Calculated properties

According to rev-vdW-DF2 on r2SCAN+rVV10 geometries, one Cl2 molecule on free-standing monolayer h-BN with a pyrene-shaped 16-atom pore (four fused rings) whose 10 edge atoms are each terminated by one H (after relaxation the defect differs on its two sides, one called upper) (remark: r2SCAN+rVV10 missed its lab check on the few such cases measured; bonds of the sheet break open; the molecule pulls one of the sheet's atoms from its place; HCl comes free of the sheet; one such state, which may not be the lowest) has an energy relative to the free gas (dissociated) of -2.39 eV.
According to transition-state theory with Eckart tunneling on CCSD(T)//ωB97X-D3(BJ), the gas-phase reaction SiF3OH + H2O → SiF2(OH)2 + HF (remark: the same calculation in ωB97M-V missed its lab check on rates) has a log10 of the rate constant in cm³ molecule⁻¹ s⁻¹ (100 °C, high-pressure limit) of -29.0, a log10 of the rate constant in cm³ molecule⁻¹ s⁻¹ (200 °C, high-pressure limit) of -25.9, a log10 of the rate constant in cm³ molecule⁻¹ s⁻¹ (300 °C, high-pressure limit) of -23.8 and a log10 of the rate constant in cm³ molecule⁻¹ s⁻¹ (400 °C, high-pressure limit) of -22.3.
According to r2SCAN on HSE06 geometries, the (Ca_{Hf}–Nb_{Hf}) defect complex in monoclinic hafnium oxide (P2_1/c, No. 14) (charge -2, spin 1/2, about C1 symmetry, nucleus: Ca with 7 O at 2.21 to 2.41 Å, part of the defect, 3.26 Å from the atom with the most spin) (remark: the isotropic part lacks core polarization) has an isotropic ⁴³Ca hyperfine coupling a of -0.28 MHz and an axial ⁴³Ca hyperfine coupling b (A∥ = a + 2b) of -0.13 MHz.
At the DFT-r2SCAN level, an O atom (bonded to 1 In and 2 Ga; 2.42 Å from the defect) at an O vacancy (charge +2; the missing O was bonded to 3 In and 1 Ga; nearest metals In at 1.9 Å, In at 2.2 Å, Ga at 2.4 Å, In at 2.6 Å and In at 3.3 Å) in amorphous In-Ga oxide (In:Ga = 3:1) (remark: not checked against measurements; a learned potential made the glass; without the cell's charged background, about 0.2 eV higher per unit of positive charge; with the core hole its sign may differ) shows an initial-state O 1s binding-energy shift (relative to its element's mean in the defect-free film) of 0.93 eV and an initial-state O 1s binding-energy shift (relative to the same atom without the defect) of 0.93 eV.
At the HSE06 on r2SCAN geometries level, a Ga atom (bonded to 4 O; 2.70 Å from the defect) at an O vacancy (charge +2; the missing O was bonded to 3 In and 1 Ga; nearest metals In at 2.4 Å, In at 2.5 Å, Ga at 2.7 Å, In at 2.7 Å and Ga at 3.2 Å) in amorphous In-Ga oxide (In:Ga = 1:1) (remark: such values missed their lab check; a learned potential made the glass; the structure isn't a minimum in HSE06) shows a quadrupole coupling C_Q of ⁷¹Ga of 18.9 MHz.
At the one-shot HSE06 on r2SCAN+rVV10 orbitals and geometries level, a free-standing (111) film of 6 cation layers cut from polar orthorhombic (Pca21) ZrO2 (polar axis c, with 1 × (OH⁻ added on the positive face and H⁺ added on the negative face), doped with 1 La for Zr and 1 interstitial H per 46 Å² cell, dopants in the outermost cation layer at the polarization's negative face) (remark: the same calculation in r2SCAN+rVV10 missed its lab check) shows a segregation energy from the film's middle (negative if favorable) of -2.080 eV per La.
According to r2SCAN+rVV10//rev-vdW-DF2, the reaction Co(iPr-dad)2* → Co(CH3CH(CH3)NCHCNCH(CH3)CH3)(iPr-dad)* + H* on Co/Si-terminated CoSi(100) precovered with 14.1 Si per nm² (1.56 nm² cell, iPr-dad: 1,4-diisopropyl-1,4-diazabutadiene) (remark: the same calculation in rev-vdW-DF2 missed its lab check on clean surfaces' barriers; the surface itself rearranges; the slab's lower magnetic state isn't used) has an energy of the transition state relative to the gas-phase reactant of -0.40 eV and an energy of the transition state less that on the clean surface, both relative to the gas of 0.73 eV.
According to rev-vdW-DF2, the reaction Ti(N(CH3)2)3(Cp)* → Ti(CH3NCH2)(N(CH3)2)2(Cp)* + H* on Si-terminated C49-TiSi2(021) (axes a < c < b) (remark: this method puts whole depositions too far uphill) has a reaction energy (each species adsorbed separately) of -0.31 eV.
At the DFT-HSE06 level, interstitial Zn in zinc-blende AlAs (F-43m) (in the lowest form on its migration path) (remark: not checked against measurements) shows an isotropic principal value of the elastic dipole (positive if it expands the crystal) (charge +2, Fermi level at the valence band top) of 6.1 eV.
According to LAK ΔSCF on r2SCAN geometries, a Ga atom (neighbours O at 1.87, 1.89 and 1.91 Å; H at 1.52 Å; nearest metal Zn at 2.87 Å; 1.52 Å from the defect) at interstitial H (charge -1; as H on metal; nearest metals Ga at 1.5 Å, Ga at 2.6 Å, Zn at 2.9 Å, Zn at 3.0 Å and Ga at 3.1 Å) in gallium zinc oxide (amorphous, 1 Ga per 2 Zn) (remark: not checked against measurements; a learned potential made the glass; usually not the lowest form at this charge; includes a lasting rearrangement of the glass; without the cell's charged background, about 0.2 eV higher per unit of positive charge) has a core-level Ga 2p binding-energy shift (relative to its element's mean in the defect-free film) of -0.13 eV.
According to CCSD(T)//ωB97X-D3(BJ), the gas-phase dissociative electron attachment e⁻ + AsH(OiPr)2 → As(OiPr)2 + H⁻ (remark: not checked against measurements) has a thermochemical threshold energy at 0 K of 2.21 eV.
At the RPBE ΔSCF on r2SCAN+rVV10 geometries level, a surface Ni atom (bonded to 4 Si, and to 2 C of the adsorbate; 0.2 Å above the adsorbate-free surface's top heavy atom) beside intact adsorbed CoCp(CO)2 on bare NiSi(010), in the setting Pnma, whose b is the shortest axis (coverage 0.89 per nm²) (remark: its lab check passed, but had no case like this; the thin slab distorts; the surface is metastable, as it has a lower form; partly dissociated, with a bond stretched by over 18%) shows a core-level Ni 2p3/2 binding-energy shift (relative to the substrate's own line) of -0.55 eV.
At the r2SCAN ΔSCF on r2SCAN+rVV10 geometries level, a C atom (in a molecule with no bond to the surface; bonded to H and 2 C; one of 6 alike) of intact adsorbed benzene on adsorbate-free Cu(111) (adsorbed at an areal density of 1.14/nm²) (remark: not checked against measurements) shows an initial-state part of the C 1s shift (relative to C bonded to H and 2 C in gaseous C6H6, after adding the adsorbate-free surface's work function) of 1.62 eV.
According to HSE06 ΔSCF on r2SCAN geometries, an O atom (of a hydroxyl; neighbours Ga at 2.07 Å (which has 4 O), In at 2.20 Å (6 O), In at 2.26 Å (7 O); H at 0.979 Å; 0.98 Å from the defect) at interstitial H (charge -1; as a hydroxyl; nearest metals Ga at 2.6 Å, Ga at 2.6 Å, In at 2.6 Å, Ga at 2.6 Å and In at 2.7 Å) in amorphous InGaZnO_x (In/Ga/Zn molar ratio 3/2/1) (remark: a learned potential made the glass; it may ionize in a larger cell; metals trap two of the electrons, and in HSE06 such forms are almost never as stable as charge +1; without the cell's charged background, about 0.2 eV higher per unit of positive charge) has a core-level O 1s binding-energy shift (relative to its element's mean in the defect-free film) of 1.09 eV.
At the PBEsol ΔSCF on r2SCAN+rVV10 geometries level, a Cl atom (in Cl4Mo; bonded to Mo, and to 2 Ti of the surface) of the adsorbed product of the step MoCl5 → MoCl4* + Cl* on bare Ti(0001) (coverage 0.84 per nm²) (remark: not checked against measurements; the product may have lower forms) shows a core-level Cl 2p3/2 binding-energy shift (relative to Cl bonded to H in gaseous HCl, after adding the adsorbate-free surface's work function) of -3.13 eV.
According to DFT-r2SCAN, a Zn atom (bonded to 4 O; 3.47 Å from the defect) at an O vacancy holding one H (charge +1; as H on metal; the missing O was bonded to 1 Ga and 3 Zn; nearest metals Zn at 1.9 Å, Ga at 2.0 Å, Zn at 2.0 Å, Zn at 2.4 Å and Zn at 3.1 Å) in gallium zinc oxide (amorphous, 1 Ga per 5 Zn) (remark: not checked against measurements; a learned potential made the glass; without the cell's charged background, about 0.2 eV higher per unit of positive charge; with the core hole its sign may differ) has an initial-state Zn 1s binding-energy shift (relative to its element's mean in the defect-free film) of 0.14 eV and an initial-state Zn 1s binding-energy shift (relative to the same atom without the defect) of 0.20 eV.
According to RPBE, Au_4 on F-terminated TiN(111), F filling every site of the next N layer (lowest-energy geometry found, no chemical reaction with the support) (remark: the same calculation in r2SCAN+rVV10 missed its lab check; the intact adatom is only metastable; a larger cell may hold a lower, longer shape; rests on an intact structure that is metastable against reacting with the surface; an idealized termination) has a binding energy per atom against isolated adatoms (positive if bound) of 1.29 eV and an energy to detach one atom as an isolated adatom of 1.99 eV.
According to r2SCAN+rVV10, the etch step *GaBr2 + HBr(g) → *GaBr2-Br + H (on 1 O) (HBr splitting its H-Br bond; once the site has reacted with 2 HBr) on clean β-Ga2O3(010) surface (in-plane cell area of 1.37 nm²) (remark: the surface is metastable, as it has a lower form) has a highest occupied level of the slab (before the step, relative to vacuum) of -6.45 eV and a lowest unoccupied level of the slab (before the step, relative to vacuum) of -4.55 eV.
According to DFT-PBEsol, the band of the antisymmetric Si-C stretch of C bonded to four Si (mixed with the rock of SiH3 bonded to C; the higher in wavenumber of 2 such; 2 modes per cell) at the reacting site after the step Si2H6(g) → SiH3* + SiH3* (at the two atoms of one dimer (bare Si and bare C)) on otherwise H-covered Si(001)-2×1 (2.4 nm² cell) (remark: not checked against measurements; the product may have lower forms; rough, from few k-points) has an infrared intensity (per cell, summed over both in-plane directions) of 840 km/mol.
According to r2SCAN-D4//rev-vdW-DF2, solid Ga(C7H14NOS)3 (C7H14NOS has SMILES CC(C)N(C(=O)[S-])C(C)C) (molecular crystal, SG P-1, 2 f.u./primitive cell, hypothetical packing modeled on the In analog) (remark: the same calculation in rev-vdW-DF2 missed its lab check on differences between like compounds; melting and decomposition are ignored; this method overstates metal-organics' vapor pressures, on average over tenfold; the molecule's bonding changes as it leaves the crystal) has a log10 of the vapor pressure in Pa (25 °C) of -5.5, a log10 of the vapor pressure in Pa (175 °C) of 3.2, a log10 of the vapor pressure in Pa (225 °C) of 4.9, a log10 of the vapor pressure in Pa (275 °C) of 6.3 and a sublimation temperature at a vapor pressure of 1 Torr of 422 K.
According to r2SCAN+rVV10, the band of the Si-O stretch of OH bonded to Si (mixed with the motion of the slab's own bonds; 2 modes per cell) at the reacting site before the step O-HfCl3* + tBuOH → O-HfCl2(OtBu)* + HCl (earlier: HfCl4 binds at O-H and loses Cl as HCl) on low-cristobalite SiO2(101) (single-silanol coverage: 4.9 nm⁻²) (simulation cell of 1.6 nm²) has a mean length of the stretching bonds of 1.615 Å, a Cartesian force constant between the bond's two atoms (along the bond) of 28.7 eV/Å² and a share of the named motion in the band of 70 %.
According to DFT-r2SCAN, the Cl-Cl pair (Cl off-centre on a vacant Ru site) in Ru (P63/mmc) (96-site supercell) (remark: the two sharing one site, which wasn't tried, may be lower) has a Cl-Cl distance (in the most stable configuration found) of 2.81 Å.
According to DFT-r2SCAN, GaN in the flat-layer P6_3/mmc-type hexagonal structure (planarity imposed), with Be on 4.17% and Sn on 4.17% of cation sites (σ = 0, single SQS configuration, Ga44Be2Sn2N48) (remark: not checked against measurements) has a lattice constant a of 3.292 Å and a lattice constant c of 4.807 Å.
At the RPBE at r2SCAN's lattice level, Si on Al's site next to a vacancy of O in θ-Al2O3 (C2/m) (charge +1, at a 3-fold site of O, C1 symmetry, atom: the defect's Si, with 3 O as neighbours) shows a single-atom (Einstein) wavenumber (stiffest axis, with all other atoms held) of 555 cm-1.
At the PBEsol on HSE06 geometries level, the (Ca_{Ga}–Ge_{Ga}) defect complex in gallium nitride (GaN) (charge +1, spin 1/2, about C1 symmetry, nucleus: Ca with 4 N at 2.19 to 2.27 Å, part of the defect, 2.25 Å from the atom with the most spin) shows a quadrupole coupling eQVzz/h of ⁴³Ca of -1.05 MHz and a net spin on the atom (in its Voronoi cell) of 0.032 electrons.
According to HSE06 on r2SCAN+rVV10 geometries, HfO2 (polar orthorhombic Pca2₁) doped with Gd on 6.25% of the cation sublattice and charge-balanced by vacancies on 1.56% of O sites (film orientation (111), biaxial strain +2%, one Hf30Gd2O63 SQS, switching path: uniform, via tetragonal) (remark: the tetragonal structure is no minimum here, so the path may pass by others; 4f levels left out) has a theoretical band gap (at the transition state) of 5.2 eV.
At the rev-vdW-DF2 level, the band of the Ge-H stretch of GeH bonded to three Ge (one mode per cell) at the reacting site after the step SiH3CH3(g) → SiH2CH3* + H* (at the two atoms of one dimer (bare Ge and bare Ge)) on bare Ge(001)-2×1 (simulation cell of 2.6 nm²) (remark: not checked against measurements; the product may have lower forms) shows an infrared intensity (per cell, field normal to the surface) of 22 km/mol.
According to r2SCAN+rVV10 on rescaled rev-vdW-DF2 geometries, inward hopping of O at the Si termination of NbSi2(10-12) (1.0 oxygen atoms nm⁻², surface to subsurface (depth ≤ 2.15 Å), most stable site in each region) (remark: not checked against measurements; the saddle leads to a state with a displaced host atom) has an overall barrier (without zero-point energy) of 2.31 eV.
According to r2SCAN+rVV10, the reaction In (adatom) + Ge (top layer) → In (top layer) + Ge (adatom) (an adatom's exchange into the top layer) on clean Ge(001)-2×1 (2.56 nm² cell) (remark: not checked against measurements; may be too high, as neighbouring dimers tilt alike at a saddle) has an activation barrier of 1.26 eV and a reverse barrier of 0.91 eV.
At the RPBE level, diffusion of the Cu self-interstitial along the Σ5 (310)[001] symmetric tilt grain boundary in θ-CuAl2 (remark: not checked against measurements) shows a segregation energy from the same defect in bulk CuAl2 (negative if bound) of -0.91 eV.
At the ωB97M-V/C-PCM//B3LYP-D4 level, the aqueous-phase oxidation, with HO2⁻ as the oxidant, of the germanium–silicon bond in the Ge(OSiH3)3-SiH3 cluster used to model SiGe under its native oxide (3 more waters included explicitly, 1 mol dm⁻³ etchant, oxidation proceeds stepwise) (remark: this method missed its lab check; another path, with a much lower barrier, may be taken instead; ωB97M-V's barriers for Ge and SiGe are far above those from measured etch rates) shows a Gibbs energy barrier at 25 °C (largest rise from the reactants or any minimum reached first, even off the path) of 63.2 kJ/mol and a log10 of the Eyring rate per bond in s⁻¹ (25 °C, 1 mol/L of etchant) of 1.7.
At the PBEsol on r2SCAN geometries level, an Ti atom dissolved interstitially in amorphous Ru50Zr50 (inserted into the largest voids, then relaxed, average over sites) (remark: the same calculation in r2SCAN missed its lab check; a learned potential made the glass; some hops end in hardly any well; single hops understate the barrier to diffusion) shows a barrier of the easiest single hop of 1.23 eV.